Simulation summary

## SnGeO4 [I-4m2, tetragonal]
DFT-r2SCAN results
remark: without LO-TO splitting
highest zone-center phonon: 818 cm⁻¹

## In4NPAs2 [R3m, rhombohedral], uniaxial strain ε = -1% along [1-100]
SevenNet-0 (machine-learned potential) results
volume: 25.0 Å³ per atom

## NaY2AgSe4 [P2/m, monoclinic], -3% [010] uniaxial strain, lateral dimensions fixed
SevenNet-l3i5 (machine-learned potential) results
energy relative to the unstrained cell: 6.631 meV/atom
uniaxial stress, positive in tension: -2.882 GPa

## MgCdS2 [R3m, rhombohedral], pressure: 1.5 GPa
DFT-r2SCAN results
remark: without LO-TO splitting
highest zone-center phonon: 354 cm⁻¹

## Y2ZnTiO6 [R-3, rhombohedral]
MS-B86bl results
calculated smallest direct gap: 3.480 eV

## Rh2ZnIn [P4/mmm]
HISS results
density of states within about 0.2 eV of the Fermi level: 0.238 states/eV per atom
mean Fermi velocity: 8.475 10⁵ m/s

## AlB2-type HfB2
MN12-SX results
calculated band gap: 0.00 eV
measured: band gap = 0 eV (a metal, no gap)

## BaSr2Mg [P4/mmm, tetragonal], lattice fixed to that of BaSr2Zn
DFT-r2SCAN results
density of states within about 0.2 eV of the Fermi level: 1.209 states/eV per atom
mean Fermi velocity: 2.799 10⁵ m/s
Drude plasma energy (mean over directions): 2.922 eV
Drude plasma energy (in the basal plane): 2.905 eV
Drude plasma energy (along c): 2.956 eV
resistivity times mean free path, ρλ (mean over directions): 21.70 10⁻¹⁶ Ω m²

## Y2GaSi2 [C2/m, monoclinic]
r2SCAN-L results
volume: 20.3 Å³ per atom

## La2NiZnSi2 [Pmm2, orthorhombic], lattice fixed to that of Y2NiZnSi2
HISS results
calculated band gap: 0.00 eV

## Ge2CdS2Te [P3m1]
DFT-PBEsol results
density: 5.738 g/cm³
mean distance to the nearest neighbour: 2.694 Å
lattice constant a: 3.959 Å
lattice constant c: 9.579 Å
mean distance from the Cd site to its 3 nearest neighbours: 2.629 Å

## Ni2AuGa [P4/mmm]
DFT-r2SCAN results
remark: doubtful: the average over energy may be far from the value at the Fermi level itself, and can even change the other way
density of states within about 0.2 eV of the Fermi level: 0.477 states/eV per atom

## Ga2AlNP2 [Imm2, orthorhombic]
DFT-r2SCAN results
remark: without LO-TO splitting
highest zone-center phonon: 524 cm⁻¹

## CuIn2AsS2 [I-4m2, tetragonal]
DFT-HSE06 results
calculated band gap: 0.66 eV

## K2RbNbO4 [I-4, tetragonal]
DFT-HSE06 results
calculated smallest direct gap: 5.078 eV

## MgZnCdO3 [P1, triclinic]
r2SCAN+D4 results
electron effective mass: 0.24 electron masses

## Ga5AlP4As2 [P3m1, trigonal]
WC results
calculated smallest direct gap: 0.849 eV

## Li3NbSeTe3 [R3m, rhombohedral]
AM05 results
volume: 26.2 Å³ per atom

## Cs3RbI4 [Cmmm, orthorhombic]
PET-OMat-S (machine-learned potential) results
formation energy: -1.66 eV per atom

## B2AsSb [P-4m2, tetragonal], uniaxial strain ε = -2.25% along [001]
DFT-r2SCAN results
lattice constant a: 3.567 Å
lattice constant c: 4.930 Å
density: 5.778 g/cm³
mean distance to the nearest neighbour: 2.141 Å
shortest distance from B to its first shell of neighbours: 2.112 Å
longest distance from B to its first shell of neighbours: 2.227 Å

## AgHBrI [Pm, monoclinic]
DFT-r2SCAN results
mean electronic relative permittivity: 4.016
long-wavelength refractive index (mean over directions): 2.004

## Sc3Ni2Zn [P4/mmm, tetragonal], (100) plane strained biaxially by +1.2%
DFT-HSE06 results
lowest optical phonon at the zone centre (negative if imaginary): 89.91 cm⁻¹

## Pb2SeTe [R-3m]
DFT-PBEsol results
volume: 30.8 Å³ per atom

## Sr2Fe2OS2Cl2 [I4/mmm]
DFT-PBEsol results
elastic constant C13: 31.97 GPa
elastic constant C33: 95.15 GPa
elastic constant C44: 27.31 GPa
largest spin moment on one atom: 3.347 μB
Poisson's ratio (Hill average): 0.374